DFT results

We ran r²SCAN on an O atom (bonded to 2 In and 2 Ga; 3.94 Å from the defect) at interstitial H (charge +1; as a hydroxyl; nearest metals In at 2.3 Å, Ga at 2.4 Å, Ga at 2.7 Å, In at 3.0 Å and In at 3.2 Å) in amorphous InGaO_x (In/Ga = 2/1) (remark: such values missed their lab check; a learned potential made the glass) and found that its ¹⁷O QCC (C_Q) is 4.54 MHz and its quadrupolar asymmetry parameter η$_Q$ is 0.84.
We ran optB88-vdW//rev-vdW-DF2 on the reaction SiH2I2* → SiHI2* + H* on Si-terminated CoSi2(111) precovered with 3.6 CO per nm² (1.12 nm² cell) (remark: the same calculation in rev-vdW-DF2 missed its lab check on clean surfaces' barriers) and found that its transition-state energy relative to the adsorbed reactant is 0.74 eV, its E$_a$ of the reverse step, with the products adsorbed apart as the reference is 1.23 eV and its apparent activation barrier, referenced to the gas-phase reactant is 0.01 eV.